First-principles data

| Crystal | Space group | System | Method | Remark | IP [eV] | experimental value |
|---|---|---|---|---|---|---|
| lonsdaleite Ge | - | (0001) facet, H-capped slab of thickness 13.2 Å | WC | - | 4.14 | - |
| YbTe | Fm-3m | (001) surface, 6.2 Å film | HSE03 | 4f levels left out | 5.33 | - |
| SiO2 | Cc | (010) surface, 13.2 Å film | PBE | - | 6.53 | SiO2 (amorphous): ionisation energy 9.4 eV |
| In2AlSb3 | I-4m2 | (100) facet, 6.8 Å thick layer | WC | - | 4.56 | - |
| B1 CsBr | - | (001) facet, 3.6 Å thick layer | LDA | - | 5.51 | CsBr (Pm-3m): ionisation energy 7.29 eV (photoelectric threshold) |
| As2Se3 | P21/c | freestanding sheet, 3-layer slab | r2SCAN | - | 5.26 | - |
| B2 CsI | - | (110) facet, 9.6 Å thick layer | RPBE+D3(BJ) | - | 4.82 | CsI (Pm-3m): ionisation energy 6.4 eV (photoemission threshold) |
| Ga2PSb | R3m | (11-20) surface, 4.0 Å film | LDA | - | 5.36 | - |
| NaBaP | P-62m | (10-10) facet, 20.4 Å thick layer | PW91 | - | 1.67 | - |
| InS | P63/mmc | freestanding sheet, 1-layer | HSE06@PBE | - | 6.93 | - |
| TiSiO4 | Cmmm | (100) facet, 12.5 Å thick layer | PBEsol | - | 7.59 | - |
| wurtzite BP | P63mc | (10-10) surface, 13.8 Å film | SCAN | - | 5.20 | - |
| GeSe | - | sheet | PBE | - | 4.52 | - |
| ordered Ge0.5Si0.5O2 | C2 | (001) facet, 6.3 Å thick layer | PBEsol | - | 8.09 | - |
| GaAlNAs | P3m1 | (11-20) facet, 7.0 Å thick layer | PBEsol | - | 4.90 | - |
| chalcopyrite ZnSiP2 | I-42d | (110) facet, 5.7 Å thick layer | HSE06@PBE | - | 5.95 | - |
| Li3As | P6/mmm | (11-20) facet, 6.8 Å thick layer | PBE | - | 3.94 | - |
| Sn2GeSeTe2 | P3m1 | (11-20) surface, 8.7 Å film | PBEsol | - | 4.75 | - |
| In4AlPAs4 | R3m | (11-20) facet, 6.4 Å thick layer | r2SCAN | - | 5.31 | - |
| InAs | - | film with its surfaces parallel to the (110) planes, thickness of about 9 Å, with substitution of the outermost As by Sb | r2SCAN+D4 | - | 4.66 | - |
| α-LiSiNO | - | (100) facet, 5.2 Å thick layer | HSE06@PBE | - | 6.78 | - |
| CaHfO2Te | I4mm | (100) surface, 7.6 Å film | PBEsol | - | 3.04 | - |
| GeZrO4 | Cmmm | (010) facet, 10.0 Å thick layer | PBEsol | - | 6.96 | - |
| MoSeTe | P63mc | freestanding sheet, 1-layer | HSEsol | doubtful | 5.23 | - |